DFT results

We ran HSE06 on r²SCAN geometries on Si3Ge (P-4m2) with Se on 2.08% of the Si sites (7.5×10²⁰ cm⁻³) (ordered alloy, periodic array of neutral dopants, site beside 2 Si and 2 Ge, at the undoped r2SCAN lattice, site symmetry mm2, no spin-orbit coupling) (remark: not checked against measurements; another form is close in energy, and other methods may prefer it; its carriers are neither clearly free nor bound) and found that its energy of the conduction valley at 0.33 of the way from Γ to Z relative to the band edge in the undoped host is 0.179 eV.